Calculated properties

* fluorite-type lead difluoride: HSE06 with spin-orbit coupling HSE06 direct–fundamental gap difference including SOC 0.13 eV, SOC-induced band gap narrowing (HSE06) 0.39 eV
* rubidium titanium arsenide (Rb2TiAs2) in Ibam: HSE06 with spin-orbit coupling HSE06 direct–fundamental gap difference including SOC 0.00 eV, SOC-induced band gap narrowing (HSE06) 0.00 eV
* huntite-type yttrium gallium borate: HSE06 with spin-orbit coupling HSE06 direct–fundamental gap difference including SOC 0.25 eV, SOC-induced band gap narrowing (HSE06) 0.00 eV
* thallium bismuth oxide (Tl3BiO3) in P2_13: HSE06 with spin-orbit coupling HSE06 direct–fundamental gap difference including SOC 0.03 eV, SOC-induced band gap narrowing (HSE06) 0.10 eV
* Mo3Sb4AsTe2 in I4/mmm: HSE06 with spin-orbit coupling HSE06 direct–fundamental gap difference including SOC 0.17 eV, SOC-induced band gap narrowing (HSE06) 0.01 eV
* Tl6Ge2O7 in P-3: HSE06 with spin-orbit coupling HSE06 direct–fundamental gap difference including SOC 0.05 eV, SOC-induced band gap narrowing (HSE06) 0.10 eV
* tin(II) selenide in R-3m: HSE06 with spin-orbit coupling HSE06 direct–fundamental gap difference including SOC 0.00 eV, SOC-induced band gap narrowing (HSE06) 0.05 eV
* PtGeTe in P2_13: HSE06 with spin-orbit coupling HSE06 direct–fundamental gap difference including SOC 0.31 eV, SOC-induced band gap narrowing (HSE06) -0.01 eV
* NaLi2Ca3Mg3SbAs2Te3 in P31m: HSE06 with spin-orbit coupling HSE06 direct–fundamental gap difference including SOC 0.06 eV, SOC-induced band gap narrowing (HSE06) 0.19 eV
* tin monotelluride in P6_3mc: HSE06 with spin-orbit coupling HSE06 direct–fundamental gap difference including SOC 0.15 eV, SOC-induced band gap narrowing (HSE06) 0.31 eV
* CuGe2P3 in Imm2: HSE06 with spin-orbit coupling HSE06 direct–fundamental gap difference including SOC 0.27 eV, SOC-induced band gap narrowing (HSE06) 0.00 eV
* GeS in Cmcm: HSE06 with spin-orbit coupling HSE06 direct–fundamental gap difference including SOC 0.00 eV, SOC-induced band gap narrowing (HSE06) 0.01 eV
* CuNbN2 in R-3m: HSE06 with spin-orbit coupling HSE06 direct–fundamental gap difference including SOC 0.33 eV, SOC-induced band gap narrowing (HSE06) 0.05 eV
* cadmium zinc molybdenum nitride (CdZnMo2N4) in P-3m1: HSE06 with spin-orbit coupling HSE06 direct–fundamental gap difference including SOC 1.40 eV, SOC-induced band gap narrowing (HSE06) 0.00 eV
* ReTeSe in F-43m: HSE06 with spin-orbit coupling HSE06 direct–fundamental gap difference including SOC 0.42 eV, SOC-induced band gap narrowing (HSE06) 0.23 eV
* CuCd3AlTe5 in P1: HSE06 with spin-orbit coupling HSE06 direct–fundamental gap difference including SOC 0.00 eV, SOC-induced band gap narrowing (HSE06) 0.23 eV
* Pb2Cd3O7 in Cmc21: HSE06 with spin-orbit coupling HSE06 direct–fundamental gap difference including SOC 0.00 eV, SOC-induced band gap narrowing (HSE06) -0.01 eV
* CdIn2SiTe4 in I-42m: HSE06 with spin-orbit coupling HSE06 direct–fundamental gap difference including SOC 0.01 eV, SOC-induced band gap narrowing (HSE06) 0.03 eV
* 2H-molybdenum(IV) telluride: HSE06 with spin-orbit coupling HSE06 direct–fundamental gap difference including SOC 0.09 eV, SOC-induced band gap narrowing (HSE06) 0.05 eV
* ZnSe in P4/nmm: HSE06 with spin-orbit coupling HSE06 direct–fundamental gap difference including SOC 0.00 eV, SOC-induced band gap narrowing (HSE06) 0.15 eV